Simulation summary

DFT-r2SCAN run on ScZr4Rh (space group C2/m) finished: heat of formation = -0.26 eV per atom
DFT-r2SCAN run on Sr3Zn2In9 (space group Immm) finished: unscreened free-carrier plasma energy ħω_p = 4.08 eV, smallest eigenvalue of the unscreened plasma frequency tensor = 3.87 eV, lowest-energy plasmon = 11.05 eV, quasi-static Q_LSPR (−ε_1/ε_2) at 633 nm = 0.38, total solar absorptance of an opaque surface = 32 %, visible light transmittance of a 10 nm film = 17 %
DFT-r2SCAN run on Gd6Co2Al (space group Immm) finished: d ln M/d ln V = 0.31, hydrostatic bulk modulus = 46.7 GPa
DFT-r2SCAN run on Pa(SO4)3 (space group P63/m) finished: heat of formation = -1.77 eV per atom
DFT-r2SCAN run on AgAu5 (space group Cmmm) finished: elastic tensor component C11 = 162 GPa, elastic tensor component C12 = 134 GPa, elastic tensor component C13 = 141 GPa, elastic tensor component C22 = 162 GPa, elastic tensor component C23 = 134 GPa, elastic tensor component C33 = 164 GPa
r²SCAN+rVV10 run on CsHgAsSe3 (space group P21/c) finished: modulus of the arsenic nuclear quadrupole coupling e²Qq/h = 120 MHz, highest zero-field quadrupole resonance frequency of the As nuclei = 60.0 MHz
DFT-HSE06 run on C18H20N2 (space group P21/c) finished: theoretical minimum direct band gap = 4.34 eV, theoretical electronic band gap E_g with SOC included = 4.31 eV
DFT-HSE06 run on copper hydrogen phosphate (CuHPO4) (space group R-3) finished: theoretical energy band gap = 4.18 eV
DFT-r2SCAN run on BaIn2Sn3 (space group P6/mmm) finished: ε_2^inter(3 eV) = 7.9, ε_2^inter(5 eV) = 2.6
r²SCAN+U run on Na2UO2(BO3) (space group Cmcm) finished: elastic tensor component C11 = 78.1 GPa, elastic tensor component C12 = 22.3 GPa, elastic tensor component C13 = 33.5 GPa, elastic tensor component C22 = 240 GPa, elastic tensor component C23 = 64.0 GPa, elastic tensor component C33 = 245 GPa
DFT-r2SCAN run on LaCu2Si2 (space group I4/mmm) finished: mean atoms-in-molecules (AIM) charge on La = 1.51 e, mean atoms-in-molecules (AIM) charge on Cu = -0.28 e, mean atoms-in-molecules (AIM) charge on Si = -0.48 e
r²SCAN+rVV10 shifted to the HSE06 gap run on Li2Ba2USe5 (space group C2/m) finished: RI at 589 nm (vibration direction 21° from a) = 2.30, n at 589 nm along the indicatrix axis 50° from the crystallographic c axis = 2.45, refractive index along the b axis at 589 nm = 2.56
DFT-r2SCAN run on Ca2TaIr4Ga3 (space group P-4m2) finished: heat of formation = -0.65 eV per atom
DFT-r2SCAN run on Nb3Mn (space group Cmcm) finished: heat of formation = 0.06 eV per atom
r²SCAN+rVV10 run on Cs3Pb2I3Br4 (space group Immm) finished: energy separation between the two highest valence bands = 0.19 eV
DFT-r2SCAN run on Cu2PdSiS4 (space group I-42m) finished: first-neighbor distance r(Si–S) = 2.13 Å, first-neighbor distance r(Cu–S) = 2.29 Å, first-neighbor distance r(Pd–S) = 2.40 Å
DFT-r2SCAN run on GdLuCu2O2S2 (space group P4mm) finished: T_N = 3.9 K, T_MFA = 9.3 K, Curie-Weiss temperature θ_CW = -9.0 K, width of the magnon spectrum = 0.69 meV, spin-wave velocity v_sw (maximum) = 0.28 km/s
r²SCAN+rVV10 run on Y3InSe2 (space group Immm) finished: ρ × λ (worst axis) = 46.1 ×10⁻¹⁶ Ω m²
DFT-r2SCAN run on ScCoP (space group Pnma) finished: Curie point = 371 K, T_MFA = 538 K, Curie-Weiss temperature θ_CW = 538 K, width of the magnon spectrum = 532 meV
DFT-r2SCAN run on ZrZn12 (space group I4/mmm) finished: minimum Zn–Zn interatomic distance = 2.52 Å, first-neighbor distance r(Zr–Zn) = 3.02 Å
DFT-r2SCAN run on NbMnCoIr (space group Pmmm) finished: unscreened free-carrier plasma energy ħω_p = 4.60 eV, smallest eigenvalue of the unscreened plasma frequency tensor = 3.89 eV, lowest-energy plasmon = 14.98 eV, total solar absorptance of an opaque surface = 44 %, visible light transmittance of a 10 nm film = 17 %, spectral width of the indefinite-permittivity range = 0.00 eV
DFT-r2SCAN run on Sc4RhZn3 (space group Pmmm) finished: ε_2^inter(3 eV) = 11, ε_2^inter(5 eV) = 9.2
DFT-r2SCAN run on Sc12Fe6Sb (space group Im-3) finished: Fermi-level DOS projected onto Sc 3d orbitals (per eV per Sc atom) = 0.85, Fermi-level DOS projected onto Fe 3d orbitals (per eV per Fe atom) = 0.75, Fermi-level DOS projected onto Sb 5s orbitals (per eV per Sb atom) = 0.009, Fermi-level DOS projected onto Sb 5p orbitals (per eV per Sb atom) = 0.10
r²SCAN+rVV10 run on SrHTe (space group R3m) finished: in-plane (ab) hole effective mass = 0.70 mₑ, effective hole mass along the crystallographic c axis = 0.85 mₑ